tetragonal TiAlN₂ (space group I4₁/amd, #141), V_Ti–P complex by PBEsol on rescaled r2SCAN geometries (remark: not checked against measurements; the small cell strains the interstitial, raising its energy; the lone vacancy reconstructs, with one Al atom moved from its own site to a site of Ti) -> log₁₀ cv for 50% P trapping at 100 °C (cv in vacancies per host atom) -62.3, log₁₀ cv for 50% P trapping at 400 °C (cv in vacancies per host atom) -34.7, log₁₀ cv for 50% P trapping at 800 °C (cv in vacancies per host atom) -21.9